Computed values

zinc-blende InP in F-43m, Be on In's site next to Si on In's site, charge 0, Cs symmetry, local vibrational mode: the 6th highest of 12 found about its light atoms | r2SCAN (remark: further local modes may be missing; the cell may be too small) | angle of the motion from a ⟨110⟩ direction (for the defect's Be) 17 degrees